RPBE//r2SCAN+rVV10 gives the etch step *Ru + *OH + HF(g) → *Ru-F + H2O(g) (HF turning OH into H2O; once the site has reacted with 1 HF) on Ru(0001), with a quarter layer of O in hcp hollows (2×2) (1.01 nm² cell) (remark: not checked against measurements; other bonds change too) a minimum ΔE_rxn over the sites sampled (separated reactants → separated products) of 0.09 eV.
r2SCAN meta-GGA predicts that vacancy-assisted Hf migration in W₂C (space group P3̄1m) (on W's site, paired with a vacancy of W) (remark: this method missed its lab check) has an E_a for diffusion at constant c_v of 2.96 eV.